Calculated properties

formula; case; functional; remark; ground-state q_Bader(Si) [e]; q_Bader(Si) with the core hole (hole charge included) [e]; gain in QTAIM electron population of the adsorbate due to the core hole (exaggerates the charge transfer)
α-cristobalite SiO2(101) surface with 4.9 single silanol groups per nm²; "Si atom (in Cl4HOSi2; bonded to 3 Cl and Si) of the adsorbed product of the step O-Si(SiCl3)Cl2* + H2O → O-Si(SiCl3)Cl(OH)* + HCl (earlier: Si2Cl6 binds at O-H and loses Cl as HCl; SiCl3 = trichlorosilyl), coverage 0.61 per nm²"; r²SCAN on r²SCAN+rVV10 geometries; the product may have lower forms; 2.01; 1.35; 0.08